* La₃Rh₂Al₉ (space group Immm, orthorhombic): r2SCAN meta-GGA reflectivity (450 nm) 53 %, reflectivity (550 nm) 55 %, reflectivity (633 nm) 56 %, reflectivity (650 nm) 56 %
* Ba2Al7Sn (space group P-4m2): r2SCAN meta-GGA reflectivity (450 nm) 65 %, reflectivity (550 nm) 62 %, reflectivity (633 nm) 60 %, reflectivity (650 nm) 60 %
* Pu₃F₈ (space group Pm-3m, cubic): r2SCAN+U reflectivity (450 nm) 8 %, reflectivity (550 nm) 6 %, reflectivity (633 nm) 6 %, reflectivity (650 nm) 6 %
* Ca3AgAl3Ge2 (space group P-62m): r2SCAN meta-GGA reflectivity (450 nm) 54 %, reflectivity (550 nm) 61 %, reflectivity (633 nm) 56 %, reflectivity (650 nm) 53 %
* eta2-CuAl (space group C2/m, monoclinic): r2SCAN meta-GGA reflectivity (450 nm) 61 %, reflectivity (550 nm) 54 %, reflectivity (633 nm) 50 %, reflectivity (650 nm) 51 %
* YCoC₂ (space group Cmcm, orthorhombic): r2SCAN meta-GGA reflectivity (450 nm) 48 %, reflectivity (550 nm) 50 %, reflectivity (633 nm) 47 %, reflectivity (650 nm) 46 %
* Zr₄GaPN₂ (space group P-6m2, hexagonal): r2SCAN meta-GGA reflectivity (450 nm) 54 %, reflectivity (550 nm) 52 %, reflectivity (633 nm) 53 %, reflectivity (650 nm) 53 %
* Ba₂SrGa₂ (space group Immm, orthorhombic): r2SCAN meta-GGA reflectivity (450 nm) 43 %, reflectivity (550 nm) 44 %, reflectivity (633 nm) 49 %, reflectivity (650 nm) 50 %
* Tc₅Si₃ (space group I4/mcm, tetragonal): r2SCAN meta-GGA reflectivity (450 nm) 53 %, reflectivity (550 nm) 53 %, reflectivity (633 nm) 56 %, reflectivity (650 nm) 56 %
* Sr₂MgZn₃ (space group Imm2, orthorhombic): r2SCAN meta-GGA reflectivity (450 nm) 62 %, reflectivity (550 nm) 69 %, reflectivity (633 nm) 72 %, reflectivity (650 nm) 72 %
* Mg₄PtAg (space group C2/m, monoclinic): r2SCAN meta-GGA reflectivity (450 nm) 67 %, reflectivity (550 nm) 68 %, reflectivity (633 nm) 68 %, reflectivity (650 nm) 68 %
* Li₈Pr₇Ge₁₀ (space group Cmmm, orthorhombic): r2SCAN meta-GGA reflectivity (450 nm) 46 %, reflectivity (550 nm) 47 %, reflectivity (633 nm) 47 %, reflectivity (650 nm) 47 %
* AgBiTe2 (space group R-3m): r2SCAN+rVV10 reflectivity (450 nm) 77 %, reflectivity (550 nm) 75 %, reflectivity (633 nm) 73 %, reflectivity (650 nm) 73 %
* Ir5Al6 (space group Immm): r2SCAN meta-GGA reflectivity (450 nm) 44 %, reflectivity (550 nm) 53 %, reflectivity (633 nm) 50 %, reflectivity (650 nm) 49 %
* Ti4SnBiN2 (space group P-6m2): r2SCAN meta-GGA reflectivity (450 nm) 51 %, reflectivity (550 nm) 51 %, reflectivity (633 nm) 56 %, reflectivity (650 nm) 56 %
* Ca₂Pd₂Ag (space group Immm, orthorhombic): r2SCAN meta-GGA reflectivity (450 nm) 45 %, reflectivity (550 nm) 51 %, reflectivity (633 nm) 47 %, reflectivity (650 nm) 49 %